First-principles data

| Compound | Space group | System | Method | Remark | Result |
|---|---|---|---|---|---|
| tetragonal magnesium germanium phosphide (MgGeP2) | I-42d | point defect V(Ge) | r2SCAN with HSE06 band edges | further charges may be stable | unpaired electron number in the q = +2 state 0.00; unpaired electron number in the q = +1 state 1; unpaired electron number in the q = 0 state 0.00; unpaired electron number in the q = -2 state 0.00 |
| orpiment (As2S3) | P21/c | F on S's site, site 4e at 0.06 0.71 0.12 | r2SCAN+rVV10 with HSE06 band edges | - | unpaired electron number in the q = +1 state 0.00; unpaired electron number in the q = 0 state 1; unpaired electron number in the q = -1 state 0.00 |